According to PET-OMat-S (machine-learned potential), TiCo2Si6 (P-3m1) (under biaxial strain of -2% in the (11-20) plane) has a strain energy per atom of 7.723 meV per atom and a mean in-plane stress σ∥ (positive = tensile) of -4.452 GPa.
At the PET-OMAD-S (machine-learned potential) level, In5P2Bi2Sb (C2) (under biaxial strain of -0.75% in the (001) plane) shows a volume of 31 Å3/atom.
According to PBEsol, TaRh3Co3Al (Amm2) (+1.5% shear deformation between [001] and [010]) has a theoretical band gap Eg of 0.0 eV.
According to PET-OMat-S (machine-learned potential), Sn2Re2S3Te5 (P3m1) (remark: doubtful: it includes the strain energy of another functional's geometry) has an enthalpy of formation of 0.0 eV atom⁻¹.